Simulation summary

Hf₅C₄O (R3̄m), -2% uniaxial strain along [11-20]
functional: SOGGA
calculated E_gap: 0.00 eV

Y₂HgAl (P4/mmm)
functional: DFT (PBEsol)
theoretical density: 7.091 g/cc
⟨dNN⟩: 3.125 Å
lattice parameter a: 3.573 Å
lattice parameter c: 7.437 Å
mean bond length between the Hg site and its 8 nearest neighbours: 3.161 Å